Calculated properties

Ti$_3$La$_4$O$_{12}$ (space group R$\bar{3}$, rhombohedral) by r2SCANh → heat of formation -3.69 eV/atom
C2/c clinoferrosilite (FeSiO$_3$) by r2SCAN+U → heat of formation -2.48 eV/atom [expt.: Fe2Si2O6 (ferrosilite, Pbca): formation enthalpy = -2390.4 kJ/mol (298 K)]